| Compound | Symmetry | Method | G [GPa] | Young's modulus [GPa] |
|---|---|---|---|---|
| Y7Cu16TaO32 | P1 | r2SCAN+U | 64 | 168 |
| Mo7Si15BAsO48 | P1 | r2SCAN+U | 62 | 158 |
| Ca2Bi2Mg2O9 | P-3c1 | DFT (PBEsol) | 53 | 138 |
| Sc5Sb4Se | Immm | r2SCAN meta-GGA | 45 | 111 |
| LuNi | Cmcm | r2SCAN meta-GGA | 30.1 | 81.6 |
| Ti3NbC3N | Pm-3m | r2SCAN meta-GGA | 213 | 512 |
| MgZnMnO4 | P4122 | r2SCAN+U | 83 | 215 |
| SrPtSb | P-6m2 | r2SCAN meta-GGA | 28 | 73 |
| BaSrSc6Ta2Os6Sb2 | P4mm | r2SCAN meta-GGA | 52 | 128 |
| Cs2Sb3As3Te | P-1 | r2SCAN+rVV10 | 4 | 10 |
| Lu3AsS3 | Pm-3m | r2SCAN+rVV10 | 61 | 147 |
| K2MgZnAs2 | Ibam | r2SCAN+rVV10 | 21 | 51 |
| Fe2O(NO3)4 | C2/c | r2SCAN+U+rVV10 | 12 | 29 |
| NaMn3Ti2Ta2O12 | P-1 | r2SCAN meta-GGA | 97 | 250 |
| Ag2SiSe3 | Imm2 | r2SCAN meta-GGA | 9 | 26 |
| Sc2PdSb2 | R3m | r2SCAN+rVV10 | 40 | 104 |